Compound, Symmetry, Case, Theory, Remark, Result
adlayer of cod on Si-terminated IrSi(011) (axes b < a < c), -, "1.57 nm² cell, cod: 1,5-cyclooctadiene", optB88-vdW//rev-vdW-DF2, "not checked against measurements; at best metastable in rev-vdW-DF2; a forced packing, past saturation", "coverage-averaged adsorption energy at 5.1/nm², per adsorbate, negative when stable 1.61 eV"
the gas-phase reaction BBr3 → BBr2 + Br, -, -, CCSD(T)//PBE0-D3(BJ), not checked against measurements, reaction enthalpy Δ_rH at T = 298 K 409.3 kJ/mol
clean m-ZrO2(-111), -, "ligand transfer O* + SO2Cl2 → O-SO2Cl* + Cl*, which hands Cl to a top Zr atom (originally bonded to 6 O), 1.33 nm² surface cell", rev-vdW-DF2//r2SCAN+rVV10, not checked against measurements, E_ads before reaction (negative = bound) -0.73 eV; reaction energy referenced to the separated reactants -2.89 eV
monolayer NbOCl2 (NbOI2 type), -, "biaxial strain ε = +2%, relaxation started from a polar configuration", DFT (r2SCAN), not checked against measurements, 2D stress along the metal-oxygen chain axis (positive if tensile) 1.94 N/m; 2D stress along the halogen-bridged axis (positive if tensile) 1.53 N/m
Pd2Al3, P-3m1, interstitial Al, RPBE, not checked against measurements, "effective energy of formation of the defect at 300 °C, stoichiometric crystal 0.53 eV"
amorphous In-Ga-Zn oxide (In:Ga:Zn = 1:2:1), -, "O atom (neighbours Ga at 1.86 Å (which has 3 O), Ga at 1.89 Å (5 O), Zn at 1.93 Å (4 O); 2.48 Å from the defect) at an O vacancy (charge 0; the missing O was bonded to 2 Ga and 1 Zn; nearest metals Ga at 1.5 Å, Ga at 1.6 Å, Zn at 2.1 Å, Zn at 3.4 Å and Ga at 3.5 Å)", r2SCAN ΔSCF, not checked against measurements; a learned potential made the glass, "O 1s chemical shift in binding energy, referenced to the average of all O sites in the defect-free film -0.10 eV"
a single Rh adatom at a close-packed step of Rh(100), -, -, RPBE, the same calculation in r2SCAN+rVV10 missed its lab check on barriers, "E_a for hopping on the upper terrace 0.913 eV; ledge diffusion barrier, hopping at the foot of the step 0.691 eV; hopping barrier for interlayer transport down the step, measured from the upper-edge site 1.200 eV; ES barrier for descent by hopping, E_saddle(step) − E_saddle(terrace) 0.348 eV; E_a for step descent by exchange (initial state at the upper step edge) 1.019 eV; Ehrlich–Schwöbel barrier via atomic exchange (saddle-point energy at the step minus that on the terrace) 0.167 eV"
zinc-blende boron nitride, -, "Ti on the B site (Ti_B), 1E20 defects/cc, defect charge +1, free-carrier scattering off", r2SCAN + T-matrix and Boltzmann transport, this method missed its lab check on dopants that give free carriers; the defect's scattering is probably a little low, average rate of phonon scattering by defects at 3 THz 1.1 ns⁻¹; average rate of phonon scattering by defects at 4 THz 5.3 ns⁻¹; average rate of phonon scattering by defects at 6 THz 270 ns⁻¹; average rate of phonon scattering by defects at 8 THz 250 ns⁻¹; average rate of phonon scattering by defects at 12 THz 110 ns⁻¹; average rate of phonon scattering by defects at 16 THz 120 ns⁻¹
gaseous NHEt, -, name: ethylaminyl radical, ωB97M-V//ωB97X-D3(BJ), -, ΔE for anion relaxation from the neutral equilibrium structure -0.09 eV
aqueous [Cu(C3H2O4)(OH)(H2O)2]⁻, -, "square pyramidal, doublet, ligand bound by 2 carboxyl O; ligand, in any protonation state: malonate", B3LYP-D4/C-PCM with no outer waters, -, highest harmonic frequency 3842 cm⁻¹
reaction MoF6(g) + 3 chd(g) → Mo(s) + 3 C6H6(g) + 6 HF(g), -, "chd: 1,3-cyclohexadiene", optB88-vdW//rev-vdW-DF2, "this method missed its lab check, putting depositions too far uphill", "ZPE-uncorrected reaction energy (electronic energies only) 1.20 eV; ΔG_rxn (200 °C, each gas at 1 bar) -2.21 eV; ΔG_rxn (300 °C, each gas at 1 bar) -2.87 eV; ΔG_rxn (400 °C, each gas at 1 bar) -3.54 eV"
amorphous Al2O3 with 7.2 OH/nm², -, "reaction [C5H7O2]* + Mo(C6H6)2 → [C5H7O2]Mo(C6H6)* + C6H6 at a full inhibitor layer of acetylacetone (enol) (bound by Hacac + OH* → C5H7O2* + H2O; 3.6 per nm²), less one molecule per cell,, 1.11 nm² supercell, gas pressure 10 Pa", transition-state theory on optB88-vdW//r2SCAN+rVV10, not checked against measurements; a lower path may exist; a structure isn't fully relaxed; an unconfirmed saddle; one patch of a glass that a learned potential made; the slab has a lower form; with estimated vibrations, log10 of the reactive sticking coefficient at 250 °C -17.5
gas-phase reaction HfCp2Cl2 + Si(O)(OSiH3)2 → Hf(OSi(OSiH3)2(cyclo[CHCHCHCHCH]))CpCl2, -, "second reactant: a molecular model of a silanone, which is an Si=O; surface modeled: silica", transition-state theory with Eckart tunneling on PW6B95-D3(BJ)//ωB97X-D3(BJ), not checked against measurements, log₁₀[k_∞(100 °C)/(cm³ molec⁻¹ s⁻¹)] -23.8; log₁₀[k_∞(200 °C)/(cm³ molec⁻¹ s⁻¹)] -22.2; log₁₀[k_∞(300 °C)/(cm³ molec⁻¹ s⁻¹)] -21.2; log₁₀[k_∞(400 °C)/(cm³ molec⁻¹ s⁻¹)] -20.4
bare Cu(111), -, "tetrakis(dimethylamido)hafnium adsorbed on a full inhibitor layer of hexafluoroacetylacetone (enol) (bound by Hhfac → C5HO2F6* + ½ H2; 2.7 per nm²), less one molecule per cell,, 1.48 nm² cell", rev-vdW-DF2//r2SCAN+rVV10, "not checked against measurements; the inhibitors move aside, over an unknown barrier", "molecular adsorption energy, E(surface + molecule) − E(surface) − E(molecule) -0.86 eV"
the reaction SiH4* + Cl* → SiH3* + HCl* on Co/Si-terminated CoSi(100) precovered with 8.5 Cl per nm², -, 1.17 nm² cell, rev-vdW-DF2, "this method missed its lab check on clean surfaces' barriers; the surface itself rearranges; the barrier may be too high, as the path starts above the reactants' lowest state; the layer rearranges into a higher form than its reference, and a lower one may exist", reverse activation energy relative to the separately adsorbed products 2.16 eV
amorphous oxide of In and Zn in the atomic ratio 2:1, -, "O atom (bonded to 4 In; 2.69 Å from the defect) at an O vacancy (charge +2; the missing O was bonded to 3 In; nearest metals In at 2.1 Å, In at 2.6 Å, In at 3.4 Å, In at 3.5 Å and In at 3.5 Å)", HSE06 on r2SCAN geometries, such values missed their lab check; a learned potential made the glass, ¹⁷O NMR quadrupolar coupling parameter C_Q -4.08 MHz
"a 6-atom Pd cluster on TiN(111), with a full layer of NH in the places of the next N", -, "lowest form found, unreacted with the surface", DFT (PBEsol), the same calculation in r2SCAN+rVV10 missed its lab check; an idealized termination, "island binding energy per atom with respect to well-separated adatoms (> 0 if bound) 1.12 eV; reaction energy for cluster(N) → cluster(N−1) + isolated adatom, all adsorbed 1.76 eV; energy per atom relative to the bulk metal 1.74 eV; mean adsorption energy per atom relative to free atoms (positive = exothermic) 2.70 eV; fragmentation energy into adsorbed clusters of 4 and 2 atoms 2.59 eV; fragmentation energy into adsorbed clusters of 3 and 3 atoms 3.16 eV"
TaN (tantalum nitride), P-6m2, "WC-type crystal, [0001] tensile test, cell otherwise free to relax", DFT (r2SCAN), past the first instability in r2SCAN, [2-1-10] lateral strain at a longitudinal tensile strain of 17.5% -1.7 %; [2-1-10] lateral strain at a longitudinal tensile strain of 20% -1.8 %; [2-1-10] lateral strain at a longitudinal tensile strain of 22.5% -1.8 %; [2-1-10] lateral strain at a longitudinal tensile strain of 25% -1.8 %; [2-1-10] lateral strain at a longitudinal tensile strain of 27.5% -1.8 %; [2-1-10] lateral strain at a longitudinal tensile strain of 30% -1.8 %
"monoclinic HfO2(-111) after chlorination, carrying 2.3 terminal Cl/nm² and 6.9 bridging Cl/nm²", -, "etch step *HfCl2 + HCl(g) → *HfCl2-Cl + H (on 1 O) (HCl splitting its H-Cl bond), at a site where one Hf atom starts bonded to O at 1.98, O at 2.03, O at 2.06, O at 2.17, O at 2.31, Cl at 2.42, Cl at 2.73 Å, 1.31 nm² cell", rev-vdW-DF2//r2SCAN+rVV10, not checked against measurements; includes the strain of a crowded layer, E_ads before reaction (negative = bound) -0.26 eV; reaction energy referenced to the separated reactants 1.85 eV
clean Ru(0001), -, "reaction C2H5O* → C2H4O + H* at a full inhibitor layer of ethanol (bound by EtOH → C2H5O* + ½ H2; 5.7 per nm²), 1.57 nm² supercell", transition-state theory on r2SCAN+rVV10, this method missed its lab check on layers' densities and losses; the loss may only thin the layer, "log10(r_net / s⁻¹) per site at 150 °C, competing reactions neglected 3.2; log10(r_net / s⁻¹) per site at 250 °C, competing reactions neglected 6.1; log10(r_net / s⁻¹) per site at 350 °C, competing reactions neglected 8.0; log10(r_net / s⁻¹) per site at 450 °C, competing reactions neglected 9.2"
the gas-phase reaction ZnCl(OMe) → Zn(OMe) + Cl, -, -, r2SCAN-D4//PBE0-D3(BJ), -, bond-breaking enthalpy at 298 K 430.0 kJ/mol
3C-silicon carbide, F-43m, "Li interstitial (Li_i), 1E20 defects/cc, defect charge +1, free-carrier scattering off", PBEsol (partly with r2SCAN force constants) + T-matrix and Boltzmann transport, the same calculation in r2SCAN missed its lab check on dopants that give free carriers; the defect's scattering is probably a little low, average phonon-defect scattering rate at 2 THz due to force-constant changes only 0.043 ns⁻¹; average phonon-defect scattering rate at 3 THz due to force-constant changes only 0.25 ns⁻¹; average phonon-defect scattering rate at 4 THz due to force-constant changes only 0.86 ns⁻¹; average phonon-defect scattering rate at 6 THz due to force-constant changes only 4.7 ns⁻¹; average phonon-defect scattering rate at 8 THz due to force-constant changes only 25 ns⁻¹; average phonon-defect scattering rate at 12 THz due to force-constant changes only 52 ns⁻¹
alpha-quartz silica, -, "K interstitial (K_i), spin-polarized, total moment 1 μB at charge state 0 and 0 μB at charge state -1, not the lowest-energy structure but a metastable one at charge state 0", DD-r2SCAN, one charge is never the lowest (negative U); such values missed their lab check, vertical photoluminescence energy for electron capture at charge 0 1.14 eV; Franck-Condon photoionization energy for electron release from charge -1 5.93 eV; vertical emission energy for radiative capture of a hole by the defect in charge state -1 4.65 eV; E_abs for hole photoemission to the valence band from q = 0 (vertical) 9.44 eV
the gas-phase reaction HfCp2Cl2 + SiF(OH)(OSiH3)2 → Hf(OSiF(OSiH3)2)CpCl2 + CpH, -, second reactant: a molecular model of a silanol beside a fluoride; surface modeled: silica, transition-state theory with Eckart tunneling on ωB97M-V//ωB97X-D3(BJ), not checked against measurements, "log10 per-collision reaction probability (HPL, 100 °C) -14.0; log10 per-collision reaction probability (HPL, 200 °C) -12.8; log10 per-collision reaction probability (HPL, 300 °C) -12.0; log10 per-collision reaction probability (HPL, 400 °C) -11.4"
interstitial F in amorphous In-Zn-O with an In/Zn atomic ratio of 1/5, -, "mean over sites, Fermi level at the conduction band minimum, against ½F2", HSE06 (relaxed in HSE06), a learned potential made the glass; not checked against measurements, formation energy at charge -1 -3.06 eV
otherwise H-passivated Si(110) surface, -, "reaction F* + H* → HF(g) (recombinative desorption) at two bonded surface atoms (Ge-F and Ge-H), 1.25 nm² surface cell", RPBE//r2SCAN+rVV10, not checked against measurements, "energy of reaction to the separated products 1.30 eV; reaction energy to the adsorbed products, before desorption 1.31 eV; desorption energy of the gaseous product -0.02 eV"
amorphous In-Ga-Zn oxide (In:Ga:Zn = 5:1:3), -, "Zn atom (bonded to 5 O; 3.35 Å from the defect) at interstitial H (charge -1; as H on metal; nearest metals In at 1.8 Å, In at 2.1 Å, Zn at 2.3 Å, In at 3.2 Å and In at 3.3 Å)", DFT (r2SCAN), such values missed their lab check; a learned potential made the glass; usually not the lowest form at this charge; includes a lasting rearrangement of the glass, ⁶⁷Zn quadrupole coupling constant (C_Q) 9.8 MHz; EFG tensor asymmetry 0.73
Ni in place of one Mo atom 0.6 Å below the Si-terminated Mo3Si(110) surface, -, -, RPBE on rescaled rev-vdW-DF2 geometries, the same calculation in rev-vdW-DF2 missed its lab check on pure metals, "substitutional defect formation energy E_f (μ_Ni from ferromagnetic bulk Ni, μ_Mo from bulk Mo) 0.44 eV; seg. energy (ref. like site at depth 4.1 Å, negative favors this site) -0.65 eV"
an isolated pair of neutral Mg and Cr atoms, -, "lowest electronic state found, positive if the Cr end is positive", scalar-relativistic r2SCAN, -, dipole moment at a separation of 0.45 Å 3.98 D; dipole moment at a separation of 0.5 Å 3.50 D; dipole moment at a separation of 0.6 Å 2.55 D; dipole moment at a separation of 0.7 Å 1.52 D; dipole moment at a separation of 0.8 Å 0.18 D; dipole moment at a separation of 0.9 Å -0.58 D
silicon-I, -, "substitutional Zn (Zn_Si), charge -1, spin 1/2, about Cs symmetry, nucleus: Zn with 4 Si at 2.35 to 2.50 Å, part of the defect, 2.5 Å from the atom with the most spin", hybrid DFT (HSE06), the isotropic part lacks core polarization, principal component of A(⁶⁷Zn) with the smallest absolute value 5.48 MHz; principal component of A(⁶⁷Zn) with the second-largest absolute value -25.9 MHz; zinc-67 hyperfine interaction along the principal axis of strongest coupling -26.6 MHz
Ge-doped tetragonal Hf0.5Zr0.5O2 (P42/nmc) with 6.25% of the cation sites substituted, -, "in-plane cell vectors of the polar phase's (111) plane scaled by +2% biaxial strain, own orientation of lowest energy, one special quasi-random Hf15Zr15Ge2O64 cell", DFT (PBEsol), "not checked against measurements; the tetragonal cell is distorted, and is tetragonal only on average", "min(a_pc, b_pc, c_pc) 5.053 angstrom; intermediate pseudocubic lattice constant 5.113 angstrom; largest pseudocubic lattice parameter 5.219 angstrom"
SiH(CH3)3 on the (111) surface of iridium precovered with 11.6 fluorine atoms per nm², -, surface cell area 1.03 nm², rev-vdW-DF2, an adsorbed state may be short-lived, q_Bader(ads) 0.56 e; adsorption-induced work function change -1.75 eV; harmonic ν_max of the adsorbate 3071 cm⁻¹